transition-state theory on PBEsol run on isolated Co adatom on Ru(0001) covered with 0.25 ML of N (remark: not checked against measurements; a lower route may have been missed; the added element's arrangement is assumed) finished: rate per path of hopping in the easiest direction (25 °C) = 11000 s⁻¹, rate per path of hopping in the easiest direction (100 °C) = 610000 s⁻¹, rate per path of hopping in the easiest direction (250 °C) = 5.9e+07 s⁻¹, rate per path of hopping in the easiest direction (400 °C) = 7.5e+08 s⁻¹
transition-state theory on PBEsol with r2SCAN+rVV10's prefactor run on a single Zr adatom on bare anatase TiO2(101) (remark: the same calculation in r2SCAN+rVV10 missed its lab check on barriers; the adatom is metastable, as it's lower once it enters or rearranges the surface) finished: rate per path of hopping in the easiest direction (25 °C) = 1.6e-18 s⁻¹, rate per path of hopping in the easiest direction (100 °C) = 2.1e-12 s⁻¹, rate per path of hopping in the easiest direction (250 °C) = 2e-05 s⁻¹, rate per path of hopping in the easiest direction (400 °C) = 0.15 s⁻¹
transition-state theory on r2SCAN+rVV10 run on a single S adatom on Au(111) (remark: this method missed its lab check on barriers) finished: rate per path of hopping in the easiest direction (25 °C) = 58000 s⁻¹, rate per path of hopping in the easiest direction (100 °C) = 2.3e+06 s⁻¹, rate per path of hopping in the easiest direction (250 °C) = 1.6e+08 s⁻¹, rate per path of hopping in the easiest direction (400 °C) = 1.6e+09 s⁻¹
transition-state theory on RPBE with r2SCAN+rVV10's prefactor run on W monomer on Cu(111) with a quarter of the first-layer atoms replaced by Al (remark: not checked against measurements; functionals disagree on its spin; the added element's arrangement is assumed; only a scale, as the barrier is under 3 kT) finished: rate per path of hopping in the easiest direction (250 °C) = 9.8e+10 s⁻¹, rate per path of hopping in the easiest direction (400 °C) = 1.7e+11 s⁻¹
transition-state theory on PBEsol run on a single Co adatom on Ta(110) with Mn in a quarter of its top layer (remark: not checked against measurements; the adatom is partly embedded, or the surface buckles under it; functionals disagree on its spin; the clean slab's structure differs between functionals; the added element's arrangement is assumed) finished: rate per path of hopping in the easiest direction (25 °C) = 1.7e-06 s⁻¹, rate per path of hopping in the easiest direction (100 °C) = 0.0091 s⁻¹, rate per path of hopping in the easiest direction (250 °C) = 160 s⁻¹, rate per path of hopping in the easiest direction (400 °C) = 35000 s⁻¹
transition-state theory on RPBE with rev-vdW-DF2's prefactor run on a single Sb adatom on bare TiN(111), ending in Ti (remark: the same calculation in r2SCAN+rVV10 missed its lab check on barriers; the program warned about an electronic state; the slab's magnetism may be an artefact; only a scale, as the barrier is under 3 kT) finished: rate per path of hopping in the easiest direction (100 °C) = 6.9e+10 s⁻¹, rate per path of hopping in the easiest direction (250 °C) = 1.6e+11 s⁻¹, rate per path of hopping in the easiest direction (400 °C) = 2.5e+11 s⁻¹
transition-state theory on r2SCAN+rVV10 with PBEsol's prefactor run on Pd monomer on Rh(111) (remark: this method missed its lab check on barriers; the slab's magnetism may be an artefact) finished: rate per path of hopping in the easiest direction (25 °C) = 9.7e+09 s⁻¹, rate per path of hopping in the easiest direction (100 °C) = 2.7e+10 s⁻¹
transition-state theory on RPBE run on a single Pt adatom on Ni(111) under 1.5% of biaxial tension (remark: not checked against measurements; the adatom is metastable, as it's lower once it enters or rearranges the surface; only a scale, as the barrier is under 3 kT) finished: rate per path of hopping in the easiest direction (100 °C) = 1.1e+11 s⁻¹, rate per path of hopping in the easiest direction (250 °C) = 2.3e+11 s⁻¹, rate per path of hopping in the easiest direction (400 °C) = 3.5e+11 s⁻¹
transition-state theory on PBEsol with r2SCAN+rVV10's prefactor run on one In adatom on H/Ge(100)-(2×1) with H–Ge–Ge–H dimers (remark: the same calculation in r2SCAN+rVV10 missed its lab check on barriers) finished: rate per path of hopping in the easiest direction (25 °C) = 1.8e+09 s⁻¹, rate per path of hopping in the easiest direction (100 °C) = 6.1e+09 s⁻¹, rate per path of hopping in the easiest direction (250 °C) = 2.4e+10 s⁻¹
transition-state theory on PBEsol with r2SCAN+rVV10's prefactor run on single Zn adatom on a WS₂ monolayer (remark: the same calculation in r2SCAN+rVV10 missed its lab check on barriers; only a scale, as the barrier is under 3 kT) finished: rate per path of hopping in the easiest direction (25 °C) = 2.2e+11 s⁻¹, rate per path of hopping in the easiest direction (100 °C) = 2.8e+11 s⁻¹, rate per path of hopping in the easiest direction (250 °C) = 3.5e+11 s⁻¹, rate per path of hopping in the easiest direction (400 °C) = 3.9e+11 s⁻¹
transition-state theory on RPBE with rev-vdW-DF2's prefactor run on one vanadium atom adsorbed on the bare (001) face of β-phase Mo₂N (remark: the same calculation in r2SCAN+rVV10 missed its lab check on barriers) finished: rate per path of hopping in the easiest direction (25 °C) = 760 s⁻¹, rate per path of hopping in the easiest direction (100 °C) = 68000 s⁻¹, rate per path of hopping in the easiest direction (250 °C) = 1.1e+07 s⁻¹, rate per path of hopping in the easiest direction (400 °C) = 2e+08 s⁻¹
transition-state theory on r2SCAN+rVV10 run on a single Zr adatom on monolayer MoTe2 (remark: this method missed its lab check on barriers) finished: rate per path of hopping in the easiest direction (25 °C) = 280000 s⁻¹, rate per path of hopping in the easiest direction (100 °C) = 8.3e+06 s⁻¹, rate per path of hopping in the easiest direction (250 °C) = 4e+08 s⁻¹, rate per path of hopping in the easiest direction (400 °C) = 3.4e+09 s⁻¹
transition-state theory on rev-vdW-DF2 with r2SCAN+rVV10's prefactor run on lone Al ad-atom directly on MgO(100), with no layer in between (remark: the same calculation in r2SCAN+rVV10 missed its lab check on barriers) finished: rate per path of hopping in the easiest direction (25 °C) = 1.6e+06 s⁻¹, rate per path of hopping in the easiest direction (100 °C) = 3e+07 s⁻¹, rate per path of hopping in the easiest direction (250 °C) = 8.8e+08 s⁻¹, rate per path of hopping in the easiest direction (400 °C) = 5.7e+09 s⁻¹
transition-state theory on r2SCAN+rVV10 run on single cobalt adatom on aluminum (111) subjected to 3% in-plane biaxial compression (remark: not checked against measurements; the adatom is metastable, as it's lower once it enters or rearranges the surface; functionals disagree on its spin) finished: rate per path of hopping in the easiest direction (25 °C) = 3.1e+10 s⁻¹, rate per path of hopping in the easiest direction (100 °C) = 8.2e+10 s⁻¹
transition-state theory on r2SCAN+rVV10 run on Mg monomer on Ir(100) (remark: this method missed its lab check on barriers) finished: rate per path of hopping in the easiest direction (25 °C) = 35 s⁻¹, rate per path of hopping in the easiest direction (100 °C) = 6200 s⁻¹, rate per path of hopping in the easiest direction (250 °C) = 2.2e+06 s⁻¹, rate per path of hopping in the easiest direction (400 °C) = 5.8e+07 s⁻¹
transition-state theory on r2SCAN+rVV10 run on Ru monomer on a monolayer of Cu strained pseudomorphically to Pt(111) (remark: not checked against measurements; the search for paths was incomplete; the adatom is metastable, as it's lower once it enters or rearranges the surface; it's partly embedded in the top layer; functionals disagree on its spin; the added element's arrangement is assumed; only a scale, as the barrier is under 3 kT) finished: rate per path of hopping in the easiest direction (400 °C) = 1.9e+11 s⁻¹
transition-state theory on PBEsol with r2SCAN+rVV10's prefactor run on a single Ni adatom on Si(111), with one F on each top Si atom (remark: the same calculation in r2SCAN+rVV10 missed its lab check on barriers; it lies within the top layers, so is no ordinary adatom; the saddle lies beneath the surface; an idealized termination) finished: rate per path of hopping in the easiest direction (25 °C) = 1.8e+10 s⁻¹, rate per path of hopping in the easiest direction (100 °C) = 5.5e+10 s⁻¹, rate per path of hopping in the easiest direction (250 °C) = 2e+11 s⁻¹
transition-state theory on RPBE with PBEsol's prefactor run on S monomer on Hf(0001) (remark: the same calculation in r2SCAN+rVV10 missed its lab check on barriers; the program warned about an electronic state; the slab's magnetism may be an artefact) finished: rate per path of hopping in the easiest direction (25 °C) = 6.4e+07 s⁻¹, rate per path of hopping in the easiest direction (100 °C) = 5.8e+08 s⁻¹, rate per path of hopping in the easiest direction (250 °C) = 7.2e+09 s⁻¹, rate per path of hopping in the easiest direction (400 °C) = 2.9e+10 s⁻¹
transition-state theory on r2SCAN+rVV10 with PBEsol's prefactor run on Pd monomer on Ti(0001) (remark: this method missed its lab check on barriers; only a scale, as the barrier is under 3 kT) finished: rate per path of hopping in the easiest direction (400 °C) = 1.9e+11 s⁻¹
transition-state theory on r2SCAN+rVV10 run on lone In ad-atom directly on TaC(100), with no layer in between (remark: this method missed its lab check on barriers) finished: rate per path of hopping in the easiest direction (25 °C) = 4.8e+08 s⁻¹, rate per path of hopping in the easiest direction (100 °C) = 2.1e+09 s⁻¹, rate per path of hopping in the easiest direction (250 °C) = 1.2e+10 s⁻¹, rate per path of hopping in the easiest direction (400 °C) = 3e+10 s⁻¹
transition-state theory on RPBE with r2SCAN+rVV10's prefactor run on lone W ad-atom directly on TiC(100), with no layer in between (remark: the same calculation in r2SCAN+rVV10 missed its lab check on barriers) finished: rate per path of hopping in the easiest direction (25 °C) = 8.8e-10 s⁻¹, rate per path of hopping in the easiest direction (100 °C) = 2.2e-05 s⁻¹, rate per path of hopping in the easiest direction (250 °C) = 2.3 s⁻¹, rate per path of hopping in the easiest direction (400 °C) = 1400 s⁻¹
transition-state theory on PBEsol with r2SCAN+rVV10's prefactor run on isolated Al adatom on a 1T-HfS₂ monolayer (remark: the same calculation in r2SCAN+rVV10 missed its lab check on barriers) finished: rate per path of hopping in the easiest direction (25 °C) = 4.3e+08 s⁻¹, rate per path of hopping in the easiest direction (100 °C) = 2.6e+09 s⁻¹, rate per path of hopping in the easiest direction (250 °C) = 2e+10 s⁻¹, rate per path of hopping in the easiest direction (400 °C) = 6.1e+10 s⁻¹
transition-state theory on RPBE with r2SCAN+rVV10's prefactor run on a single Mo adatom on Ag(111) under 3% of biaxial compression (remark: not checked against measurements; only a scale, as the barrier is under 3 kT) finished: rate per path of hopping in the easiest direction (25 °C) = 5.7e+11 s⁻¹, rate per path of hopping in the easiest direction (100 °C) = 6.5e+11 s⁻¹, rate per path of hopping in the easiest direction (250 °C) = 7.6e+11 s⁻¹, rate per path of hopping in the easiest direction (400 °C) = 8.2e+11 s⁻¹
transition-state theory on RPBE with PBEsol's prefactor run on Mn monomer on Pd(100) (remark: the same calculation in r2SCAN+rVV10 missed its lab check on barriers; the slab's magnetism may be an artefact) finished: rate per path of hopping in the easiest direction (25 °C) = 1.8 s⁻¹, rate per path of hopping in the easiest direction (100 °C) = 550 s⁻¹, rate per path of hopping in the easiest direction (250 °C) = 360000 s⁻¹, rate per path of hopping in the easiest direction (400 °C) = 1.3e+07 s⁻¹
transition-state theory on r2SCAN+rVV10 run on a single Na adatom on bare NiSi(010), in the setting Pnma, whose b is the shortest axis (remark: this method missed its lab check on barriers; the thin slab distorts; the surface is metastable, as it has a lower form) finished: rate per path of hopping in the easiest direction (25 °C) = 5.6e+08 s⁻¹, rate per path of hopping in the easiest direction (100 °C) = 3e+09 s⁻¹, rate per path of hopping in the easiest direction (250 °C) = 2e+10 s⁻¹, rate per path of hopping in the easiest direction (400 °C) = 5.7e+10 s⁻¹
transition-state theory on rev-vdW-DF2 run on single Au adatom on monolayer WSe₂ under 1.5% of biaxial tension (remark: the same calculation in r2SCAN+rVV10 missed its lab check on barriers; the prefactor is assumed, and may be tenfold off; only a scale, as the barrier is under 3 kT) finished: rate per path of hopping in the easiest direction (25 °C) = 1e+12 s⁻¹, rate per path of hopping in the easiest direction (100 °C) = 1.8e+12 s⁻¹, rate per path of hopping in the easiest direction (250 °C) = 3.8e+12 s⁻¹, rate per path of hopping in the easiest direction (400 °C) = 6.2e+12 s⁻¹
transition-state theory on rev-vdW-DF2 with r2SCAN+rVV10's prefactor run on single Co adatom on monolayer h-BN under 1.5% of biaxial tension (remark: the same calculation in r2SCAN+rVV10 missed its lab check on barriers; a closer site of lower spin may have been missed; only a scale, as the barrier is under 3 kT) finished: rate per path of hopping in the easiest direction (250 °C) = 2.1e+11 s⁻¹, rate per path of hopping in the easiest direction (400 °C) = 4e+11 s⁻¹
transition-state theory on rev-vdW-DF2 with r2SCAN+rVV10's prefactor run on isolated Pb adatom on a 1T-PtSe₂ monolayer (remark: the same calculation in r2SCAN+rVV10 missed its lab check on barriers) finished: rate per path of hopping in the easiest direction (25 °C) = 8.4e+09 s⁻¹, rate per path of hopping in the easiest direction (100 °C) = 2.3e+10 s⁻¹
transition-state theory on r2SCAN+rVV10 run on single Ir adatom on a MoS₂ monolayer (remark: this method missed its lab check on barriers; the prefactor is assumed, and may be tenfold off) finished: rate per path of hopping in the easiest direction (25 °C) = 2.6e-06 s⁻¹, rate per path of hopping in the easiest direction (100 °C) = 0.016 s⁻¹, rate per path of hopping in the easiest direction (250 °C) = 370 s⁻¹, rate per path of hopping in the easiest direction (400 °C) = 100000 s⁻¹
transition-state theory on r2SCAN+rVV10 run on single Ag adatom on the adsorbate-free W-terminated WC(0001) face (remark: this method missed its lab check on barriers) finished: rate per path of hopping in the easiest direction (25 °C) = 2.6e+09 s⁻¹, rate per path of hopping in the easiest direction (100 °C) = 9.3e+09 s⁻¹, rate per path of hopping in the easiest direction (250 °C) = 4e+10 s⁻¹
transition-state theory on r2SCAN+rVV10 with PBEsol's prefactor run on Bi monomer on Zr(0001) (remark: this method missed its lab check on barriers; the slab's magnetism may be an artefact; only a scale, as the barrier is under 3 kT) finished: rate per path of hopping in the easiest direction (25 °C) = 1.7e+11 s⁻¹, rate per path of hopping in the easiest direction (100 °C) = 2.6e+11 s⁻¹, rate per path of hopping in the easiest direction (250 °C) = 4.3e+11 s⁻¹, rate per path of hopping in the easiest direction (400 °C) = 5.6e+11 s⁻¹